{"compound": "KTcO3", "space_group": "Pm-3m", "method": "r²SCAN", "K_0 [GPa]": 200}
{"compound": "MoIr", "space_group": "No. 123", "system": "ISPIN = 1", "method": "r²SCAN", "D_calc [g/cm^3]": 16.22, "crystal binding energy relative to isolated atoms [eV atom⁻¹]": 6.69, "DOS at the Fermi level [per eV per atom]": 0.45}